{"formula": "ScYAl2N4", "sg": "P4mm", "xc": "PBEsol", "E_form [eV/atom]": -1.5}